DFT results

crystal; space group; case; functional; remark; result; expt.
ordered AlAs0.5Sb0.5; P-4m2; -1% biaxial strain in the (001) plane; PBEsol on HSE06 bands + spin-orbit coupling; doubtful; "orientation-averaged mobility of holes at 300 K 655.6 cm2/V·s; μ_h (strain-plane average, 300 K) 756.9 cm2/V·s; hole mobility μ_h normal to the plane of strain at 300 K 453.0 cm2/V·s"; -
wurtzite indium nitride; P63mc; +1% uniaxial strain along [0001]; PBEsol on HSE06 bands + spin-orbit coupling; -; "orientation-averaged mobility of holes at 300 K 56.48 cm2/V·s; longitudinal hole mobility μ_h (along the stress, T = 300 K) 45.86 cm2/V·s; mean transverse hole mobility μ_h (⊥ loading axis, T = 300 K) 61.79 cm2/V·s"; unstrained InN (wurtzite, P63mc): hole mobility 30 cm²/(V s) (300 K)
AlCaSiH; P3m1; -2% biaxial strain in the (0001) plane; PBEsol on HSE06 bands + spin-orbit coupling; -; "orientation-averaged mobility of holes at 300 K 327.2 cm2/V·s; μ_h (strain-plane average, 300 K) 373.2 cm2/V·s; hole mobility μ_h normal to the plane of strain at 300 K 235.3 cm2/V·s"; -
B2NP; I-42d; +0.5% biaxial strain in the (110) plane; PBEsol on HSE06 bands + spin-orbit coupling; doubtful; orientation-averaged mobility of holes at 300 K 102.3 cm2/V·s; -